When YScS [P4/nmm] is calculated with GGA-PBEsol, the enthalpy of formation is -1.23 eV per atom.